Computed values

## α-PbO2 (#60)
GGA-PBE results
calculated HOMO-LUMO energy gap ΔE_HL: 0.000 eV